Calculated properties

Task: estimate the r2SCAN meta-GGA result for the 13 O atoms (those within 4 Å of the defect) at an O vacancy holding one H (charge +1; as H on metal; the missing O was bonded to 4 In; nearest metals In at 2.1 Å, In at 2.3 Å, In at 2.5 Å, In at 2.6 Å and Ga at 3.3 Å) in amorphous In-Ga-Zn oxide (In:Ga:Zn = 4:1:1) (remark: not checked against measurements; a learned potential made the glass; without the cell's charged background, about 0.2 eV higher per unit of positive charge).
Answer: average defect-induced change in the initial-state O 1s binding energy of the same atoms 0.18 eV

Task: estimate the r2SCAN meta-GGA result for the 10 non-hydroxyl O atoms (those within 4 Å of the defect) at interstitial H (charge -1; as a hydroxyl; nearest metals In at 2.5 Å, Zn at 2.5 Å, In at 2.6 Å, In at 2.7 Å and In at 3.0 Å) in amorphous oxide of In and Zn in the atomic ratio 2:1 (remark: not checked against measurements; a learned potential made the glass; it may ionize in a larger cell; metals trap two of the electrons, and in HSE06 such forms are almost never as stable as charge +1; without the cell's charged background, about 0.2 eV higher per unit of positive charge).
Answer: average defect-induced change in the initial-state O 1s binding energy of the same atoms -0.02 eV

Task: estimate the r2SCAN meta-GGA result for the 14 non-hydroxyl O atoms (those within 4 Å of the defect) at interstitial H (charge +1; as a hydroxyl; nearest metals Ga at 2.4 Å, Zn at 2.5 Å, In at 2.6 Å, In at 2.8 Å and Zn at 3.4 Å) in amorphous indium gallium zinc oxide with an atomic ratio of In:Ga:Zn = 1:4:1 (remark: not checked against measurements; a learned potential made the glass; without the cell's charged background, about 0.2 eV higher per unit of positive charge).
Answer: average defect-induced change in the initial-state O 1s binding energy of the same atoms 0.21 eV

Q: What does r2SCAN meta-GGA give for the 12 O atoms (those within 4 Å of the defect) at interstitial H (charge -1; as H on metal; nearest metals In at 1.9 Å, In at 2.0 Å, Zn at 2.7 Å, In at 3.2 Å and In at 3.4 Å) in amorphous oxide of In and Zn in the atomic ratio 5:1 (remark: not checked against measurements; a learned potential made the glass; usually not the lowest form at this charge; without the cell's charged background, about 0.2 eV higher per unit of positive charge)?
A: The average defect-induced change in the initial-state O 1s binding energy of the same atoms is -0.07 eV.

Task: estimate the r2SCAN meta-GGA result for the 16 non-hydroxyl O atoms (those within 4 Å of the defect) at an O vacancy holding two H (charge +2; as one H on metal and a hydroxyl; the missing O was bonded to 4 In; nearest metals In at 2.0 Å, In at 2.3 Å, In at 2.4 Å, In at 2.9 Å and In at 4.0 Å) in amorphous In2O3 (remark: not checked against measurements; a learned potential made the glass; without the cell's charged background, about 0.2 eV higher per unit of positive charge).
Answer: average defect-induced change in the initial-state O 1s binding energy of the same atoms 0.18 eV

Task: estimate the r2SCAN meta-GGA result for the 12 non-hydroxyl O atoms (those within 4 Å of the defect) at interstitial H (charge -1; as a hydroxyl; nearest metals Ga at 2.3 Å, In at 2.6 Å, In at 2.8 Å, Ga at 3.0 Å and In at 3.3 Å) in amorphous In-Ga oxide (In:Ga = 3:1) (remark: not checked against measurements; a learned potential made the glass; the structure isn't a minimum in HSE06; it may ionize in a larger cell; metals trap two of the electrons, and in HSE06 such forms are almost never as stable as charge +1; includes a lasting rearrangement of the glass; without the cell's charged background, about 0.2 eV higher per unit of positive charge).
Answer: average defect-induced change in the initial-state O 1s binding energy of the same atoms 0.06 eV

Task: estimate the r2SCAN meta-GGA result for the 14 O atoms (those within 4 Å of the defect) at an O vacancy holding one H (charge -1; as H on metal; the missing O was bonded to 2 In and 2 Zn; nearest metals Zn at 1.7 Å, In at 1.9 Å, Zn at 2.2 Å, In at 2.4 Å and Zn at 3.3 Å) in amorphous indium gallium zinc oxide with an atomic ratio of In:Ga:Zn = 3:1:1 (remark: not checked against measurements; a learned potential made the glass; it may ionize in a larger cell; metals trap two of the electrons, and in HSE06 such forms are almost never as stable as charge +1; without the cell's charged background, about 0.2 eV higher per unit of positive charge).
Answer: average defect-induced change in the initial-state O 1s binding energy of the same atoms -0.12 eV

Task: estimate the r2SCAN meta-GGA result for the 10 O atoms (those within 4 Å of the defect) at interstitial H (charge -1; as H on metal; nearest metals Zn at 1.6 Å, In at 2.6 Å, Zn at 2.7 Å, Ga at 3.1 Å and Zn at 3.1 Å) in amorphous indium gallium zinc oxide with an atomic ratio of In:Ga:Zn = 5:1:6 (remark: not checked against measurements; a learned potential made the glass; usually not the lowest form at this charge; includes a lasting rearrangement of the glass; without the cell's charged background, about 0.2 eV higher per unit of positive charge).
Answer: average defect-induced change in the initial-state O 1s binding energy of the same atoms 0.09 eV